DFT results

Within r2SCAN with spin–orbit coupling, holes in CuAuTeSe3 in P21/m (remark: The undoped crystal's own electrons and holes change the coefficient by 10 μV/K or more up to 10¹⁹ per cm³ at 300 K, up to 10²⁰ at 600 K and up to 10²⁰ at 900 K, and the second set's often at heavier doping and lower temperature too. Those values, of which some even have their sign reversed, hang on the gap, and on giving electrons and holes the same relaxation time. r2SCAN usually makes a gap too narrow. HSE06 gives these bands a gap of 0.37 eV) is found to have a maximum S²σ/τ at 300 K for abs(S) ≥ 100 μV/K of 4.2 ×10¹⁰ W/(m K² s) and a maximum S²σ/τ at 600 K for abs(S) ≥ 100 μV/K of 14 ×10¹⁰ W/(m K² s).

P-type transport in triclinic barium aluminum oxide Ba<sub>3</sub>Al<sub>4</sub>O<sub>9</sub> in P-1 was studied in HSE06 with spin–orbit coupling (remark: The holes are so heavy that they may hop rather than move in bands, which the calculation assumes), where its peak relaxation-time-normalized power factor at 600 K equals 4.7 ×10¹⁰ W/(m K² s) and its peak relaxation-time-normalized power factor at 900 K equals 5.7 ×10¹⁰ W/(m K² s).

P-type transport in orthorhombic aluminum chloride oxide in Pmmn was studied in HSE06 with spin–orbit coupling, where its peak relaxation-time-normalized power factor at 300 K equals 22 ×10¹⁰ W/(m K² s), its peak relaxation-time-normalized power factor at 600 K equals 63 ×10¹⁰ W/(m K² s) and its peak relaxation-time-normalized power factor at 900 K equals 90 ×10¹⁰ W/(m K² s).

Within r2SCAN with spin–orbit coupling, p-type transport in rhombohedral dibismuth tritelluride (remark: The undoped crystal's own electrons and holes change the coefficient by 10 μV/K or more up to 10¹⁹ per cm³ at 300 K, up to 10²⁰ at 600 K and up to 10²⁰ at 900 K, and the second set's often at heavier doping and lower temperature too. Those values hang on the gap, and on giving electrons and holes the same relaxation time. r2SCAN usually makes a gap too narrow. HSE06 gives these bands a gap of 0.09 eV) is found to have a peak relaxation-time-normalized power factor at 600 K of 39 ×10¹⁰ W/(m K² s) and a peak relaxation-time-normalized power factor at 900 K of 89 ×10¹⁰ W/(m K² s).